DFT results

1. CaCoNiGa2 [P42/mmc]: MACE-MPA-0 (machine-learned potential) ΔEf -0.36 eV atom⁻¹
2. ordered Cs0.75Rb0.25I [Im-3m]: PET-MAD-S 1.6 (machine-learned potential) ΔEf -1.89 eV atom⁻¹
3. Mg2HfZrRh2Ga2 [P-4m2]: GAM ΔEf -0.48 eV atom⁻¹
4. Sr2TaNbN2O4 [P4bm]: HSE06 ΔEf -2.45 eV atom⁻¹
5. YRuH6 [C2/m]: PBEsol ΔEf -0.24 eV atom⁻¹
6. Co2N [Pbcn]: HSE06 ΔEf 0.58 eV atom⁻¹
7. Cs4CrSiBr12 [R-3m]: MACE-MPA-0 (machine-learned potential) ΔEf -1.38 eV atom⁻¹
8. Pb3GeS2SeTe [I4mm]: PBEsol ΔEf -0.37 eV atom⁻¹
9. InSb3Se2Te4 [Imm2]: PBEsol ΔEf -0.07 eV atom⁻¹
10. C40 NbSi2 [P6222]: r2SCAN ΔEf -0.54 eV atom⁻¹; vs expt.: formation enthalpy = -138.1 kJ/mol (hexagonal, 298 K)
11. IrCo6Ni5 [Cmmm]: r2SCAN ΔEf -0.02 eV atom⁻¹
12. TiAgAl [P63/mmc]: r2SCAN ΔEf -0.17 eV atom⁻¹
13. Bi2Te3 [Fmm2]: rev-vdW-DF2 ΔEf -0.21 eV atom⁻¹; vs expt.: Bi2Te3 (R-3m): formation enthalpy = -77.4 kJ/mol (298 K)
14. MoRu4Al3 [Cmmm]: r2SCAN ΔEf -0.64 eV atom⁻¹
15. PdMoO4 [P2/c]: LDA (remark: doubtful: it includes the strain energy of another functional's geometry) ΔEf -1.62 eV atom⁻¹
16. MnCoSe2 [P-4m2]: HSE06 (remark: doubtful: it includes the strain energy of another functional's geometry) ΔEf -0.59 eV atom⁻¹